formula, space group, case, functional, remark, result
chalcopyrite AlCuSe2, -, "temperature: 600, carriers: holes, doping: 19", DFT-r2SCAN, -, "ratio of the best axis's peak power factor with holes at 600 K by AMSET to the worst axis's at that doping 1.1; peak figure of merit with holes at 600 K for an assumed lattice 0.56; holes' deformation potential 0.9 eV; electronic permittivity, as AMSET was given it 7.0; static permittivity, as AMSET was given it 8.9; polar phonon's effective energy 40 meV"
Co3Th4Sb8, P-42m, "gap: HSE06, wavelength: 193, period: 100, width: 30, height: 150", "Meep, on r2SCAN+rVV10", -, wire-grid extinction ratio at 193 nm 19.8 dB; wire-grid transmittance at 193 nm 30 %
ordered CdSe0.5S0.5, P3m1, -, DFT-r2SCAN, -, density 5.15 g/cm³; energy above competing phases 8 meV/atom; cohesive energy 2.69 eV/atom
Pd8Pu, I4/mmm, -, DFT-r2SCAN, the magnetic order is undecided, largest atomic moment 4.09 μB; magnetisation 0.00 T; size of the spin polarisation at Fermi level 0.00 %; lead of parallel spins over the best other order -1 meV per magnetic atom
ordered Sr0.8Ca0.2O, I4/m, temperature: 450, DFT-r2SCAN, -, lattice thermal conductivity in its best direction at 450 K by the Boltzmann equation in r2SCAN 4.22 W/(m K); mean lattice thermal conductivity with one isotope of each element at 450 K by the Boltzmann equation in r2SCAN 4.21 W/(m K); share of the heat-carrying phonons' scattering that is by four-phonon collisions at 450 K by the Boltzmann equation in r2SCAN 11.8 %; free path beyond which half of the heat is carried at 450 K by the Boltzmann equation in r2SCAN 48.2 nm; lattice thermal conductivity along a at 450 K by the Boltzmann equation in r2SCAN 4.20 W/(m K); lattice thermal conductivity along b at 450 K by the Boltzmann equation in r2SCAN 4.20 W/(m K)
ScVCl6, P-31c, -, DFT-r2SCAN, the magnetic order is undecided, magnetic moment 0.00 μB per atom
Zn3Mg2SeS4, I-4m2, -, r2SCAN+rVV10, -, lattice thermal conductivity along a at 300 K by the Boltzmann equation in r2SCAN 15.51 W/(m K); lattice thermal conductivity along b at 300 K by the Boltzmann equation in r2SCAN 15.51 W/(m K); lattice thermal conductivity along c at 300 K by the Boltzmann equation in r2SCAN 8.50 W/(m K); free path beyond which half of the heat is carried at 300 K by the Boltzmann equation in r2SCAN 100.8 nm; mean lattice thermal conductivity with one isotope of each element at 300 K by the Boltzmann equation in r2SCAN 13.86 W/(m K); share of the heat-carrying phonons' scattering that is by four-phonon collisions at 300 K by the Boltzmann equation in r2SCAN 13.5 %
Al4Ni2Sc3, P-6, -, r2SCAN with the coupling to phonons, -, "Sommerfeld coefficient γ in r2SCAN, with any correction for spin-orbit coupling 8.39 mJ/(mol K²)"